Computed values

Formula & System & Functional & Remark & E$_{TS}$ − E(gas-phase reactant) [eV] \\
\hline
the reaction N2H4* → 2 NH2* on Mo(110) precovered with 3.6 Br per nm² & 1.12 nm² cell & RPBE//rev-vdW-DF2 & any barrier to entering the layer is left out & -0.51 \\
the reaction CH3CH(CH3)CH3* → CH3C(CH3)CH3* + H* on Ru(10-15) & - & RPBE//rev-vdW-DF2 & - & 0.93 \\
reaction Rh(acac)3* → Rh(acac)2* + acac* on Rh(111) precovered with 3.8 NH per nm² & 1.57 nm² cell, acac: acetylacetonate & optB88-vdW//rev-vdW-DF2 & the same calculation in rev-vdW-DF2 missed its lab check on clean surfaces' barriers; any barrier to entering the layer is left out; only an estimate, as no saddle converged & -0.31 \\